Formula	Symmetry	Method	Remark	Formation energy per atom [eV per atom]
Ca₄ZnO₅	No. 79	LDA	doubtful: it includes the strain energy of another functional's geometry	-3.16
ordered Cd₀.₅Zn₀.₅CuO₂	No. 44	rev-vdW-DF2	-	-0.78
NiIrGe₂	No. 11	HSE06	-	-0.27
Y₃RhPd₂Ga₃	No. 189	LDA	doubtful: it includes the strain energy of another functional's geometry	-0.91
CsCdInP₂	No. 12	PBEsol	-	-0.27
SrPtGe	No. 198	HSE06	doubtful: it includes the strain energy of another functional's geometry	-0.98
Ni3AuSn3	Cm	PBEsol	-	-0.20
Ba₃FeTa₂O₉	No. 164	r²SCAN+rVV10	-	-3.13
K₂LaSbTe₃S	No. 6	AM05	doubtful: it includes the strain energy of another functional's geometry	-1.09
BaCu₂Si	No. 59	r²SCAN	-	-0.29
MnGe4Se5	Immm	SevenNet-l3i5 (machine-learned potential)	-	-0.21
Sn₃S	No. 182	mBEEF	-	0.15